DFT results

We ran HSE06 on r2SCAN geometries on an O atom (bonded to 3 Ga; 2.80 Å from the defect) at an O vacancy with one H 3.6 Å away (charge -1; as H on metal; the missing O was bonded to 2 Ga and 1 Zn; the metals nearest to the vacant site are Ga at 1.5 Å, Ga at 1.6 Å, Zn at 2.1 Å, Ga at 3.2 Å and Ga at 3.2 Å) in gallium zinc oxide (amorphous, 2 Ga per 1 Zn) (remark: such values missed their lab check; a learned potential made the glass; metals trap two of the electrons; includes a lasting rearrangement of the glass) and found that its ¹⁷O quadrupolar coupling constant C_Q is 5.97 MHz.

When an O atom (of a hydroxyl; neighbours Ga at 1.92 Å (which has 4 O), Zn at 2.05 Å (4 O), Zn at 2.16 Å (4 O); H at 1.005 Å; 1.01 Å from the defect) at an O vacancy holding two H (charge +2; as one H on metal and a hydroxyl; the missing O was bonded to 4 Zn; nearest metals Zn at 1.8 Å, Zn at 2.1 Å, Zn at 2.7 Å, Zn at 2.9 Å and Ga at 3.5 Å) in amorphous In-Ga-Zn oxide (In:Ga:Zn = 1:3:6) is calculated with HSE06 on r2SCAN geometries (remark: such values missed their lab check; a learned potential made the glass), the ¹⁷O quadrupolar coupling constant C_Q is -4.41 MHz and the electric field gradient asymmetry parameter is 0.16.

We ran r2SCAN meta-GGA on an O atom (bonded to 3 Ga; 2.70 Å from the defect) at an O vacancy holding one H (charge -1; as H on metal; the missing O was bonded to 3 Ga; nearest metals Ga at 1.7 Å, Ga at 1.9 Å, Ga at 2.1 Å, Ga at 3.1 Å and Ga at 3.3 Å) in amorphous Ga₂O₃ (a-Ga₂O₃) (remark: such values missed their lab check; a learned potential made the glass; metals trap two of the electrons; includes a lasting rearrangement of the glass) and found that its ¹⁷O quadrupolar coupling constant C_Q is 6.00 MHz and its electric field gradient asymmetry parameter is 0.43.

When an O atom (bonded to 1 Ga and 2 Zn at 1.82 to 1.97 Å) (the lower in coupling of 2 such) in gallium zinc oxide (amorphous, 1 Ga per 5 Zn) (defect-free, quenched sample 4) is calculated with LAK on r2SCAN geometries (remark: such values missed their lab check; a learned potential made the glass), the ¹⁷O quadrupolar coupling constant C_Q is 3.79 MHz.

When an O atom (bonded to 3 Ga; 2.79 Å from the defect) at interstitial H (charge -1; as a hydroxyl; nearest metals Ga at 2.4 Å, Ga at 2.5 Å, Zn at 2.8 Å, Ga at 2.9 Å and Ga at 3.0 Å) in amorphous Ga-Zn oxide (Ga:Zn = 5:1) is calculated with LAK on r2SCAN geometries (remark: such values missed their lab check; a learned potential made the glass; metals trap two of the electrons; includes a lasting rearrangement of the glass), the ¹⁷O quadrupolar coupling constant C_Q is 5.02 MHz.

When an O atom (bonded to 2 In and 1 Ga; to 3 In and 1 Ga without the defect; 2.88 Å from the defect) at an O vacancy holding two H (charge 0; as two H on metals; the missing O was bonded to 2 In and 1 Ga; nearest metals Ga at 1.9 Å, In at 2.0 Å, In at 2.1 Å, In at 3.4 Å and In at 3.8 Å) in indium gallium oxide (amorphous, 2 In per 1 Ga) is calculated with LAK on r2SCAN geometries (remark: such values missed their lab check; a learned potential made the glass; the structure isn't a minimum in HSE06; includes a lasting rearrangement of the glass), the ¹⁷O quadrupolar coupling constant C_Q is 4.50 MHz.

We ran HSE06 on r2SCAN geometries on an O atom (bonded to 1 In and 3 Ga; to 1 In and 2 Ga without the defect; 3.89 Å from the defect) at an O vacancy (charge +2; the missing O was bonded to 3 Ga; nearest metals Ga at 2.1 Å, Ga at 2.3 Å, Ga at 2.7 Å, Ga at 2.7 Å and Ga at 3.8 Å) in amorphous In-Ga oxide (In:Ga = 1:5) (remark: such values missed their lab check; a learned potential made the glass) and found that its ¹⁷O quadrupolar coupling constant C_Q is -1.97 MHz.

We ran LAK on r2SCAN geometries on an O atom (bonded to 2 Ga and 1 Zn; 3.00 Å from the defect) at interstitial H (charge +1; as a hydroxyl; nearest metals Ga at 2.4 Å, Ga at 2.4 Å, Ga at 2.7 Å, In at 3.1 Å and Ga at 3.1 Å) in amorphous In-Ga-Zn-O (In:Ga:Zn = 1:4:1) (remark: such values missed their lab check; a learned potential made the glass) and found that its ¹⁷O quadrupolar coupling constant C_Q is 5.32 MHz.